formula; case; method; remark; Zr 3d5/2 core-level shift with respect to the substrate line [eV]
OH-terminated m-ZrO2(001) (7.5 bridging OH nm⁻²); "surface Zr atom (bonded to 6 O; 1.2 Å below the surface's top heavy atom; one of 4 alike)"; HSE06 ΔSCF on r2SCAN+rVV10 geometries; "its lab check passed, but had no case like this; less sure for a transition metal in a compound"; -0.05